| crystal | system | method | remark | log10 of the net rate per site in s⁻¹, ignoring competing reactions (150 °C) | log10 of the net rate per site in s⁻¹, ignoring competing reactions (250 °C) | log10 of the net rate per site in s⁻¹, ignoring competing reactions (350 °C) |
|---|---|---|---|---|---|---|
| amorphous SiO₂ surface with an OH density of 4.1 nm⁻² | reaction [C4H9O3P]H* + Hf(NMe2)4 → [C4H9O3P]Hf(NMe2)3* + HNMe2 (Hf(NMe2)4 = tetrakis(dimethylamido)hafnium) at a full inhibitor layer of butylphosphonic acid (bound by BuPO3H2 + OH* → PC4H10O3* + H2O; 3.4 per nm²), 1.45 nm² supercell, gas pressure 10 Pa | transition-state theory on optB88-vdW//r2SCAN+rVV10 | not checked against measurements; a chelated product may be lower; from a constrained structure, not a true saddle; one patch of a glass that a learned potential made; the slab has a lower form; the top may be a constrained point on the way into the layer; with estimated vibrations | 2.7 | 1.2 | 0.2 |